First-principles data

YFe$_{3}$IrAs$_{12}$ (R-3, No. 148) / GGA-PBEsol / modulus of elasticity in shear: 95 GPa / modulus of elasticity: 232 GPa
Ac2BiO2 (Cmce), (112) surface / r2SCAN+rVV10 / γ$_{surf}$: 0.93 J/m²
Ti$_{2}$VO$_{6}$ (P4$_{2}$/m, No. 84) / r2SCANh / site magnetic moment (max.): 0.73 μ_B / volume magnetization μ$_{0M}$: 0.00 T / lowest energy among non-FM spin configurations, referenced to FM: -2 meV per magnetic atom
divanadium pentasulfide (P1, No. 1), (100) facet / r²SCAN / γ$_{surf}$: 0.27 J/m²
BaLa$_{2}$GeSe$_{2}$ (P-3m1, No. 164) / HSE / calculated band gap E$_{g}$: 0.17 eV
Pb3Bi2Te6 (C2/m), (10-1) surface / r2SCAN+rVV10 / γ$_{surf}$: 0.30 J/m²
HgGa$_{2}$Si$_{6}$Se$_{2}$ (P-3m1, No. 164) / HSE06 with spin-orbit coupling where it matters, at 300 K / n-type DOS effective mass m$_{d}$* at the HSE06 level: 1.89 m₀
LiMnScTi$_{3}$O$_{8}$ (R3m, No. 160) / r²SCAN / average volume per atom: 11.2 Å3/atom
Sr$_{3}$YO$_{4}$ (C2/m, No. 12) / r2SCAN+rVV10 / modulus of elasticity in shear: 71 GPa / modulus of elasticity: 175 GPa
Rh$_{2}$Ga$_{9}$ (I4/m, No. 87), (001) facet / r²SCAN / γ$_{surf}$: 0.57 J/m²
Sc$_{2}$TiO$_{5}$ (Cmc2$_{1}$, No. 36) / r²SCAN / ε$_{∞}$: 4.39 / lowest zone-centre optical mode frequency: 114 cm^-1 / maximum phonon frequency ω$_{max}$ at Γ (with NAC): 858 cm^-1 / mean polar phonon frequency: 269 cm^-1
K2Ba7(O2)8 (P-1), (1-10) surface / r²SCAN / γ$_{surf}$: 0.42 J/m²